Q: What does r2SCAN+rVV10 give for C2H2 on an a-SiO2 surface with an OH density of 4.1 nm⁻² (molecular adsorption, coverage 0.69 nm⁻²) (remark: this method missed its lab check; one small patch, and a learned potential made the glass; the surface is metastable, as it has a lower form; at best metastable, as a reacted form is lower in r2SCAN+rVV10)?
A: The adsorption energy, defined as E(adsorbate/surface) − E(surface) − E(free adsorbate) is -0.47 eV.